{"formula": "substitutional N on the O site in the TiN(111)/m-HfO2(001)/TiN(111) metal–insulator–metal stack", "case": "distance to the outermost electrode plane 1.1 Å, interface 1, neighbours: 2 Hf, 1 Ti, sheet density 6.3×10¹³ cm⁻²", "xc": "DFT-HSE06", "remark": "one site in one model; the defect moves or rebonds away from this site; only its sign was checked against measurements", "electron Schottky barrier shift (positive if the effective work function rises) [eV]": -0.02}